First-principles data

- PtO (#186): LDA (remark: doubtful: it includes the strain energy of another functional's geometry) energy per atom referenced to the P42/m structure 371.4 meV/atom